With HSE06 on r2SCAN geometries, we obtain for an O atom (bonded to 1 In and 2 Zn; 3.76 Å from the defect) at an O vacancy (charge 0; the missing O was bonded to 5 Zn; nearest metals Zn at 1.7 Å, Zn at 1.8 Å, Zn at 2.0 Å, Zn at 2.1 Å and Zn at 2.5 Å) in amorphous In-Zn oxide (In:Zn = 1:2) (remark: such values missed their lab check; a learned potential made the glass; it may ionize in a larger cell) an electric quadrupole coupling constant C_Q of the O-17 nucleus of 4.35 MHz.
With HSE06 on r2SCAN geometries, we obtain for a Ga atom (bonded to 5 O; 3.71 Å from the defect) at an O vacancy (charge +2; the missing O was bonded to 1 In and 2 Ga; nearest metals Ga at 2.2 Å, Ga at 2.4 Å, Ga at 2.8 Å, Ga at 2.8 Å and In at 2.9 Å) in amorphous oxide of In and Ga in the atomic ratio 1:5 (remark: such values missed their lab check; a learned potential made the glass) a C_Q(⁷¹Ga) of 18.4 MHz.